Computed values

When ZrSeTe [P6_3mc, hexagonal] is calculated with rev-vdW-DF2, the crystallographic density Dx is 5.883 g/cm^3, the avg. NN distance rNN is 2.778 Å, the a-axis lattice constant is 3.793 Å, the unit-cell parameter c is 13.49 Å and the ⟨d⟩ from the Zr site to its 6 NNs is 2.819 Å.
We ran PBE on MoGe [P213] (-1% biaxial strain in the (001) plane) and found that its crystallographic density Dx is 9.077 g/cm^3, its avg. NN distance rNN is 2.499 Å, its smallest first-neighbour distance of germanium is 2.499 Å, its longest center-to-vertex distance in the Ge coordination polyhedron is 3.099 Å and its strain perpendicular to the (001) plane is 0.659 %.
When ordered AlSb0.5As0.25P0.25 [P-42m, tetragonal] is calculated with PBE, the crystallographic density Dx is 3.655 g/cm^3, the avg. NN distance rNN is 2.509 Å, the a-axis lattice constant is 5.917 Å, the unit-cell parameter c is 5.934 Å and the ⟨d⟩ from the Al site to its 4 NNs is 2.567 Å.
We ran PBEsol on beta-diniobium nitride and found that its crystallographic density Dx is 8.400 g/cm^3, its avg. NN distance rNN is 2.145 Å, its a-axis lattice constant is 5.258 Å, its unit-cell parameter c is 4.949 Å and its ⟨d⟩ from the Nb site to its 3 NNs is 2.147 Å. Experiment gives it a = 5.267, c = 4.988 Å (β). Experiment gives Nb2N (β, hexagonal close-packed, P63/mmc) a density of 8.32 g/cm³.